Simulation summary

crystal & space group & case & functional & remark & result \\
\hline
rhombohedral Cu$_2$TcCl$_6$ & R-3 & - & r2SCAN+rVV10 & - & site magnetic moment (max.) 1.92 μB; spontaneous magnetization 0.00 T; lowest energy among non-FM spin configurations, referenced to FM -19 meV per magnetic atom \\
cubic ordered Mg$_{0.75}$Hg$_{0.25}$Se & P-43m & - & r2SCAN+rVV10 & - & calculated density 4.58 g/cm^3; energy above the convex hull of competing phases 31 meV/atom; atomization energy per atom 3.26 eV/atom \\
rhombohedral Mn$_3$WO$_6$ & R-3 & element: W & PBEsol+U+V (U and V by linear response) & - & PBEsol+U+V max. site moment 4.16 μB \\
spinel Cu$_2$GeO$_4$ & I4$_1$/amd & - & HSE06 & - & calculated E$_g$ (direct) 4.00 eV; calculated density 5.73 g/cm^3; energy above the convex hull of competing phases 15 meV/atom \\
Cu4SnP10 & R3m & (10-11) surface & r2SCAN & may be polar & surface energy σ 0.79 J m-2 \\
NdBN & Cmcm & - & r2SCAN & - & formation enthalpy -1.23 eV/atom \\
Ge2AsTe4 & C2/m & - & r2SCAN+rVV10 & - & formation enthalpy 0.04 eV/atom \\
orthorhombic Ba$_3$Pt$_4$Sb$_4$(101) & Immm & - & r2SCAN+rVV10 & - & surface energy σ 0.60 J m-2 \\
hexagonal Na$_2$Rh$_{12}$Ge$_7$ & P-6 & - & r2SCAN & - & atomic volume 15.4 Å³/atom \\
HgSiN2 & Pna21 & - & HSE06 with spin-orbit coupling where it matters, at 300 K & - & HSE06 electron DOS mass 0.32 m0 \\
Li2PtSb & F-43m & - & r2SCAN+rVV10 & - & formation enthalpy -0.71 eV/atom \\
tetragonal ordered ZnTe$_{0.5}$Se$_{0.5}$ & P-4m2 & bismuth incorporated on the tellurium sublattice & r2SCAN+rVV10, against HSE06's band edges & - & defect acceptor level above the valence band edge 0.89 eV; depth of the deepest CTL from the closest band edge 0.89 eV \\